Computed values

rhombohedral ordered Hg0.5Zn0.5S (No. 160) by r²SCAN+D3(BJ)-ATM → formation energy -0.61 eV per atom
tetragonal ordered Ba0.8Ca0.2Te (No. 139), +2.4% (110) biaxial strain, out-of-plane dimension fixed by GGA-PBEsol → energy relative to the unstrained cell 11.71 meV/atom, mean in-plane stress, positive in tension 1.822 GPa
BaAuZn2Ga (I4mm) by vdW-DF3-opt1 → density of states within about 0.2 eV of the Fermi level 0.552 states/eV per atom
rhombohedral FeKO3 (No. 146) by MACE-MPA-0+D3(BJ) (machine-learned potential) → lowest optical phonon at the zone centre (negative if imaginary) 118.3 cm⁻¹
BiTeO (I4/mmm) by DFT-LDA (remark: doubtful: it includes the strain energy of another functional's geometry) → formation energy -0.80 eV per atom
orthorhombic HfSr2O4 (No. 55), +3% isotropic strain within the (001) plane by PET-OMat-S (machine-learned potential) (remark: without LO-TO splitting) → highest zone-center phonon 584 cm⁻¹
tetragonal GaAgMg2Se4 (No. 121), shear strain of +1.12% between the [100] and [001] directions by r²SCAN → mean distance to the nearest neighbour 2.485 Å, shortest distance from Mg to its first shell of neighbours 2.568 Å, longest distance from Mg to its first shell of neighbours 2.573 Å
orthorhombic ordered Ga0.25Al0.75P0.75As0.25 (No. 38) by GGA-PBEsol (remark: without LO-TO splitting) → highest zone-center phonon 428 cm⁻¹
cubic In4Pt (No. 221) by HSE → density of states within about 0.2 eV of the Fermi level 0.457 states/eV per atom
monoclinic ordered Ga0.5Al0.5P0.75Sb0.25 (No. 5), at 6 gigapascals by GFN1-xTB (tight binding) → volume 21.2 Å³ per atom
orthorhombic Mn2N (dimanganese nitride) (No. 58) by GGA-PBEsol → volume 9.3 Å³ per atom
cubic AuK3CsCl3 (No. 221), +3% isotropic strain within the (111) plane by HSE → computed band gap 4.43 eV
orthorhombic Ca2BaNa3P2Sb (No. 38) by GGA-PBEsol → volume 25.8 Å³ per atom
rhombohedral ordered Mg0.5Cd0.5Se0.5Te0.5 (No. 160), at 2 gigapascals by r²SCANh → computed smallest direct gap 2.092 eV
cubic Sc4P3Se (No. 221) by SevenNet-l3i5 (machine-learned potential) → longitudinal speed of sound in a polycrystal 6.511 km/s, transverse speed of sound in a polycrystal 3.372 km/s, elastic Debye temperature 419.7 K
trigonal BaSrNI (No. 164) by PET-MAD-S 1.6 (machine-learned potential) → elastic constant C44 24.04 GPa, Poisson's ratio (Hill average) 0.257, longitudinal speed of sound in a polycrystal 3.721 km/s, transverse speed of sound in a polycrystal 2.128 km/s, elastic Debye temperature 228.4 K
orthorhombic MgGaInO4 (No. 74) by GGA-PBEsol → computed band gap 2.21 eV
tetragonal Al3P2As (No. 119) by GGA-PBEsol → hole mass (harmonic mean over directions) 0.306 m_e, shear modulus (Hill average) 43.62 GPa, Young's modulus (Hill average) 111.1 GPa, elastic constant C11 149.2 GPa, elastic constant C12 34.78 GPa
LiZrRuSb (F-43m) by HSE → computed smallest direct gap 2.464 eV, hole mass (harmonic mean over directions) 0.590 m_e
Fe6ZnSi (P4/mmm) by PBEsol+DMFT → largest lasting moment of a d shell in the paramagnet 2.317 μB, largest instantaneous moment of a d shell 2.599 μB
trigonal Hf2ScN3 (No. 164) by GGA-PBEsol → resistivity times mean free path, ρλ (in the basal plane) 8.486 10⁻¹⁶ Ω m², resistivity times mean free path, ρλ (along c) 11.29 10⁻¹⁶ Ω m², Poisson's ratio (Hill average) 0.218, longitudinal speed of sound in a polycrystal 6.753 km/s, transverse speed of sound in a polycrystal 4.056 km/s, elastic Debye temperature 595.2 K
hexagonal AgHf4C2S (No. 187) by HSE → computed band gap 0.00 eV
CaOsRuO6 (P312), on the lattice of SrOsRuO6 by r²SCAN (remark: doubtful) → mean distance to the nearest neighbour 2.016 Å, mean distance from the Ca site to its 6 nearest neighbours 2.489 Å
tetragonal ordered ZnGe0.5Si0.5P2 (No. 82) by r²SCAN → mean electronic relative permittivity 10.02, long-wavelength refractive index (mean over directions) 3.166
cubic PdFe4V (No. 216) by vdW-DF-cx (remark: doubtful) → density of states within about 0.2 eV of the Fermi level 1.042 states/eV per atom, spin polarisation near the Fermi level -16.08 %, largest spin moment on one atom 2.026 μB
Hg3Sb2I2 (P-1) by vdW-DF3-opt2 → volume 36.0 Å³ per atom
hexagonal LaTeF (No. 194) by r²SCAN (remark: without LO-TO splitting) → highest zone-center phonon 254 cm⁻¹
MgZnTh2N4 (Pmm2) by r²SCAN (remark: without LO-TO splitting) → highest zone-center phonon 585 cm⁻¹
orthorhombic ordered CdS0.25Se0.25Te0.5 (No. 38) by optB88-vdW → formation energy -0.51 eV per atom
orthorhombic CuCoZr4 (No. 65) by DFT-LDA → formation energy -0.16 eV per atom
monoclinic AlIn2P2As (No. 8) by SevenNet-0+D3(BJ) (machine-learned potential) → lowest optical phonon at the zone centre (negative if imaginary) 44.26 cm⁻¹
ZnCd3Te4 (R3m) by r²SCAN → lowest optical phonon at the zone centre (negative if imaginary) 24.74 cm⁻¹